DFT results

N12 predicts that Mn3FeCo12 (Im-3m) (on the lattice of Mn3FeIr12) has a net magnetic moment μ of 2.0 μ_B/atom.
PET-OMAD-S (machine-learned potential) gives Rh4InAl3 (P4/mmm) a bulk modulus K of 186 GPa.